1. F-43m GaP host with tellurium incorporated at 1.56% of the phosphorus lattice positions (3.9×10²⁰ cm⁻³), neutral dopants in a periodic supercell, lattice constants fixed at the undoped r2SCAN values, -43m site symmetry: r2SCAN (remark: not checked against measurements) mean Te nearest-neighbour bond length 2.640 Å, shift of Te away from its nominal lattice site 0.00 Å, average first-shell distance around the replaced atom in the undoped lattice 2.361 Å